Calculated properties

Within rev-vdW-DF2, D022 Al3Ti is found to have a density of electronic states g(E) within roughly 0.4 eV on either side of the Fermi level of 0.466 states/eV per atom.

The (311) surface plane of Ir3Cr in Pm-3m (6.8-Å-thick slab) was studied in GGA-PBEsol, where its electron work function equals 4.93 eV.

Within GGA-PBEsol, a neutral vacant In site (Va_{In}) in InZr4GeN2 in P-6m2 (32-atom host supercell) is found to have a density of electronic states g(E) within roughly 0.4 eV on either side of the Fermi level of 0.483 states/eV per atom.

Within HSE, the (10-10) surface of AuPd2InSn2 in P-3m1 (7.9 Å film) (remark: doubtful) is found to have an electron work function of 4.38 eV.

Within r²SCAN, the (001) surface plane of WScN3 in P21/m (15.0-Å-thick slab) is found to have a surface energy γ of 1.10 J/m^2.

Within r²SCAN, AgAuMg2 in Fm-3m is found to have a heat of formation of -0.43 eV atom⁻¹.

Within SevenNet-0 (machine-learned potential), Co replacing Fe (Co_{Fe}) in Ni6RhFe in P4/mmm (site fraction 1/4) is found to have a substitution energy E_sub of 0.34 eV.

The (100) surface plane of PdCoP in P4/nmm (3.6-Å-thick slab) was studied in optB88-vdW (remark: doubtful: it includes the strain energy of another functional's geometry), where its surface energy γ equals 1.87 J/m^2.

The (10-10) surface plane of IrRu in P-3m1 (7.0-Å-thick slab) was studied in optB88-vdW, where its density of electronic states g(E) within roughly 0.2 eV on either side of the Fermi level equals 1.216 states/eV per atom.

Within DFT-LDA, AuHf4GeN2 in P-6m2 (remark: doubtful: it includes the strain energy of another functional's geometry) is found to have a heat of formation of -1.47 eV atom⁻¹.

Si substituting for As in PtPd5As in P4/mmm (1 in 4) was studied in r²SCAN, where its density of electronic states g(E) within roughly 0.4 eV on either side of the Fermi level equals 0.723 states/eV per atom.

Al6Rh3Co2Pt in Cmmm was studied in GAM, where its density of electronic states g(E) within roughly 0.4 eV on either side of the Fermi level equals 0.387 states/eV per atom, its spin polarization ratio near the Fermi energy equals 21.78 % and its maximum local spin moment equals 0.739 μB.

Within HSE, Sc2Zr3Ti3P4 in Pmm2 is found to have a density of electronic states g(E) within roughly 0.4 eV on either side of the Fermi level of 0.535 states/eV per atom.

Within SCAN+rVV10, As replacing Te (As_{Te}) (next to 4 Ag and 2 Sb) in Ag3SbTe4 in C2/m (site fraction 1/12) (remark: doubtful: it includes the strain energy of another functional's geometry) is found to have a substitution energy E_sub of 0.60 eV.

Within mTASK, the (100) surface plane of Sn3CuAu2 in C2/m (19.5-Å-thick slab) is found to have an electron work function of 4.22 eV.

Ni2Cu3Al2In3 in Cm was studied in mBEEF, where its density of electronic states g(E) within roughly 0.4 eV on either side of the Fermi level equals 0.309 states/eV per atom.

Sb replacing Si (Sb_{Si}) in HfGe2SiO8 in Pm (site fraction 1/4) was studied in r²SCAN, where its lattice parameter a equals 4.503 angstrom, its b-axis length equals 2.939 angstrom, its lattice parameter c equals 9.054 angstrom, its average distance from the impurity site to the 6 nearest atoms equals 2.013 angstrom and its per-atom volume change ΔV/V_0 equals 2.903 %.

Within r²SCAN, the (100) surface plane of Pd3Ca2 in P4/mbm (14.0-Å-thick slab) is found to have a density of electronic states g(E) within roughly 0.2 eV on either side of the Fermi level of 0.308 states/eV per atom.

Within r²SCAN, the (001) surface plane of Pb2RuNaO6 in P21/c (4.0-Å-thick slab) is found to have a maximum local spin moment of 0.490 μB.

Within rVV10, CdAt2 in C2/m is found to have a bulk modulus B_0 of 20 GPa.

SrTaNiAs2 in F222 was studied in r2SCAN+rVV10, where its V/N equals 20.4 Å³ per atom.

WTa2CN2 in P3m1 was studied in HSE, where its density of electronic states g(E) within roughly 0.4 eV on either side of the Fermi level equals 0.054 states/eV per atom.

antifluorite ReK2Br6 was studied in HSE (remark: not the ground state), where its maximum local spin moment equals 2.002 μB.

PtPd2W in Fmmm was studied in HSE, where its calculated E_gap equals 0.00 eV.

Au replacing Pd (Au_{Pd}) (12-fold site) in InPd5Ge in P4/mmm (site fraction 1/20) was studied in r²SCAN, where its substitution energy E_sub equals 0.12 eV.

Within HSE, the (100) surface plane of Al2In3AsSb4 in I-4m2 (4.5-Å-thick slab) is found to have a calculated E_gap of 1.21 eV.

In replacing Mg (In_{Mg}) (site 3 of 3) in Zn3Cd2Mg3S8 in Pm (site fraction 1/6) was studied in r2SCAN+D4 (remark: doubtful: the moment doesn't fit the electron count, so bands are partly filled on this k-mesh), where its cell spin magnetic moment equals 0.704 μB and its maximum local spin moment equals 0.166 μB.

Bi3Sn2Cs6Sb3 in P1 was studied in PET-MAD-S 1.6 (machine-learned potential), where its heat of formation equals -0.50 eV atom⁻¹.

Within HSE, Be replacing Sn (Be_{Sn}) in SnCu3 in P63/mmc (site fraction 1/6) is found to have a density of electronic states g(E) within roughly 0.4 eV on either side of the Fermi level of 0.231 states/eV per atom.

Y6P2Sb3As in Cm was studied in GGA-PBEsol, where its density of electronic states g(E) within roughly 0.4 eV on either side of the Fermi level equals 0.197 states/eV per atom and its mixing energy relative to Y3PSb2 and Y3PAs2 in the P-3m1 structure equals 9.434 meV per atom.

Within MACE-MPA-0 (machine-learned potential), a neutral Al vacancy in TiAl2 in I4/mmm (27-atom cell, Ti-rich) (remark: doubtful: it relaxed to a cell whose proportions differ from the given one's by over 8%) is found to have an E_form of 1.12 eV.

WTa3HfC5 in I4mm was studied in HSE, where its density of electronic states g(E) within roughly 0.2 eV on either side of the Fermi level equals 0.272 states/eV per atom.